First-principles data

cubic BP (110) deposited on orthorhombic CaTiO₃ (001) by r2SCAN+rVV10 with HSE06 band edges → VBM of BP relative to CaTiO₃ 3.49 eV, CBM of BP relative to CaTiO₃ 1.51 eV
trigonal SrMg₂As₂ (0001)/orthorhombic Na₂S₅ (110) by r2SCAN+rVV10 → work per unit area to separate the interface into two free surfaces 0.49 J m-2, d_min (film–substrate) 2.30 angstrom, dipole-induced potential shift at the interface 0.54 eV
Y substituting for Ti at the C49-TiSi₂(021)/Si(110) interface, 1.19×10¹⁴ atoms/cm² by DFT-r2SCAN (remark: the contact is strongly strained; an idealized interface; this method failed its lab check) → energy with respect to the main interfacial site when replacing Si in the silicon interior 4.81 eV, E(Ti site, 3rd atomic layer of C49-TiSi₂) − E(main interface site) 0.00 eV, relative substitution energy, Ti site, C49-TiSi₂ bulk, vs. main interface site 1.80 eV
rock-salt NiO (100)/cubic CdSe (100) by r2SCAN+rVV10 → work per unit area to separate the interface into two free surfaces 0.88 J m-2, d_min (film–substrate) 2.27 angstrom, dipole-induced potential shift at the interface -0.15 eV